Simulation summary

Calculations on S substituting for O in BaRhSbO6 (P312) (16.7% S) with GGA-PBEsol yield a net spin magnetic moment per cell of 2 Bohr magnetons and a maximum spin magnetic moment on a single atom of 0.804 Bohr magnetons.